{"compound": "trigonal Cd₅ZnS₅Se", "space_group": "P3m1", "method": "DFT-PBEsol", "direction-averaged hole mass m_h (harmonic mean) [m0]": 0.306, "Voigt–Reuss–Hill shear modulus [GPa]": 18.53, "E_Hill [GPa]": 50.51, "single-crystal elastic constant C11 [GPa]": 86.67, "single-crystal elastic constant C12 [GPa]": 51.01}
{"compound": "tetragonal Ga₄AlP₄As", "space_group": "I4̄m2", "method": "DFT-PBEsol", "lowest ω_opt(Γ) (< 0 if imaginary) [cm⁻¹]": 69.10}
{"compound": "trigonal GaB₂NAs₂", "space_group": "P3m1", "method": "DFT-r2SCAN", "E_form [eV per atom]": -0.26}
{"compound": "LaRhTe", "space_group": "F-43m", "system": "on the lattice of ScRhTe", "method": "rev-vdW-DF2", "theoretical energy gap [eV]": 0.93}
{"compound": "orthorhombic HfSnO₄", "space_group": "Cmmm", "system": "(001) biaxial strain, ε_∥ = -4.5%, ε_⊥ = 0", "method": "DFT-HSE06", "theoretical direct gap E_g,dir [eV]": 4.841}
{"compound": "Na8Se3S", "space_group": "Pm-3m", "method": "DFT-r2SCAN", "theoretical energy gap [eV]": 2.78}
{"compound": "LaNiIn2Si", "space_group": "Imm2", "method": "MACE-MPA-0 (machine-learned potential)", "remark": "without LO-TO splitting", "highest-frequency Γ mode without LO–TO splitting [cm⁻¹]": 290}
{"compound": "BiSbO3", "space_group": "Pna21", "system": "-1.5% uniaxial strain along [100]", "method": "DFT-PBEsol", "theoretical energy gap [eV]": 2.24}